First-principles data

CeIr [Cmcm]
functional: r²SCAN
300 K resistivity of 8-nm-wide square nanowires calculated with the r²SCAN functional: 24.7 uOhm cm

MgPtH [P4/mmm]
functional: r²SCAN
300 K resistivity of 8-nm-wide square nanowires calculated with the r²SCAN functional: 8.0 uOhm cm

PtTe [R-3m]
functional: r²SCAN
300 K resistivity of 8-nm-wide square nanowires calculated with the r²SCAN functional: 23.2 uOhm cm

LiIr2Sn [Fm-3m]
functional: r²SCAN
300 K resistivity of 8-nm-wide square nanowires calculated with the r²SCAN functional: 14.0 uOhm cm

MgZnSn [F-43m]
functional: r²SCAN
300 K resistivity of 8-nm-wide square nanowires calculated with the r²SCAN functional: 37.2 uOhm cm

Na2Li2PdH4 [I4/mmm]
functional: r²SCAN
300 K resistivity of 8-nm-wide square nanowires calculated with the r²SCAN functional: 48.4 uOhm cm

LaPd2SiP [I4mm]
functional: r²SCAN
300 K resistivity of 8-nm-wide square nanowires calculated with the r²SCAN functional: 25.8 uOhm cm

B2 TiFe
functional: r²SCAN
300 K resistivity of 8-nm-wide square nanowires calculated with the r²SCAN functional: 33.5 uOhm cm